Computed values

formula  symmetry  system  theory  remark  electron effective mass m* [m0]
BeSiP2  Amm2  -  HSE06  -  0.28
ordered SnSe0.5Te0.5  -  ultrathin sheet, ε_biax = -1% in plane  LAK  doubtful: it relaxed to a cell whose proportions differ from the given one's by over 8%  0.31
LiICl2  P63/mmc  -  LDA  doubtful: the gap is so narrow that the bands may be inverted  0.48
CsSiN  P4/nmm  -  r2SCAN+SOC  doubtful: the cells may differ in a second way, such as a distortion that only some of them made, so their differences needn't come from the stated change  4.60
Ga2AlB2P5  R3m  ε_[0001] = -2%, uniaxial  r2SCAN  doubtful  0.43
delafossite AgGaO2  R-3m  +2.25% equibiaxial strain in (0001), other strain components zero  HSE06  -  0.34
SiH3BrClF  Pnma  -  vdW-DF-cx  -  5.49
HoBi2O4Cl  P4/mmm  -  PBEsol  doubtful: the gap is so narrow that the bands may be inverted  0.26
CClN  R3m  -  LDA  -  1.23
ordered Sn2HgS1.5Te1.5  Pm  under 2 GPa  r2SCAN  -  0.18
Sc6WO12  R-3  -  r2SCAN  doubtful  4.66
Sr2Y2O2S3  C2/m  -  PBEsol  doubtful  0.73
B7Bi3As2Sb2  R3m  -  r2SCAN  -  0.19
NaS  Cmce  -  PBEsol  -  0.57
PbBr4  C2/c  at 8 GPa  r2SCAN+D3(BJ)  doubtful  0.28
ordered In0.125Ga0.375Al0.5N  P3m1  ε_[0001] = +0.75%, uniaxial  r2SCAN  -  0.33